{"formula": "greenockite (cadmium monosulfide)", "case": "Mg_{Cd} defect", "xc": "DD-RSH-CAM", "distance from the Mg atom to its nearest neighbour, S (charge +2) [Å]": 2.34, "displacement of the Mg atom from the lattice site (charge +2) [Å]": 0.44, "distance from the Mg atom to its nearest neighbour, S (charge 0) [Å]": 2.44, "displacement of the Mg atom from the lattice site (charge 0) [Å]": 0.01}
{"formula": "tungstenite (tungsten(IV) sulfide)", "sg": "P63/mmc, #194", "case": "Mg_{i} defect", "xc": "DD-RSH-CAM", "distance from the Mg atom to its nearest neighbour, S (charge +2) [Å]": 2.48}